DFT results

Formula & Space group & Functional & Result \\
\hline
TaWTe4 & P-6m2, #187 & optB88-vdW & DOS within ~0.2 eV of EF 0.533 states/eV per atom \\
CaCoO2 & P4/mmm & GGA-PBE & volume per atom 11.8 Å^3/atom \\